When the fluorine-oxygen pair (Fᵢ–Oᵢ) in diamond cubic Si (Fd3̄m) (spin-polarized, total moment 1 μB at charge state 0 and 0 μB at charge state -1, not the lowest-energy structure but a metastable one at charge state -1) is calculated with DD-r²SCAN (remark: one charge is never the lowest (negative U); one charge would lose its carrier to a band), the transition level above valence band (0/-1) is 1.20 eV and the transition level below conduction band (0/-1) is -0.05 eV.

When interstitial O in non-crystalline In₂O₃ (site hosting a peroxo group at defect charge 0, one O bound to two In (2.16, 2.22 Å) and the other to three In (2.11, 2.33, 2.53 Å)) is calculated with r²SCAN (remark: a learned potential made the glass; not checked against measurements, and a related check on crystals missed; one site in one model), the transition level above valence band (0/-2) is 0.48 eV.

When the lutetium-sulfur pair (Lu_Hf–S_O) in monoclinic HfO₂ (P2₁/c) (most stable configuration of each charge state) is calculated with HSE (remark: not checked against measurements), the transition level above valence band (+1/-1) is 2.35 eV, the pressure coefficient of the transition level's height above the valence band (+1/-1) is -18 meV/GPa and the pressure coefficient of the transition level's depth below the conduction band (+1/-1) is 19 meV/GPa.

When the carbon-vacancy pair (C_Si–V_Si) in 4H-SiC (P6₃mc) (hk configuration on Si sites, total magnetic moment 3 μ_B for q = -1 and 2 μ_B for q = -2) is calculated with DD-r²SCAN (remark: the spin is unsure), the transition level above valence band (-1/-2) is 2.55 eV and the transition level below conduction band (-1/-2) is 0.95 eV.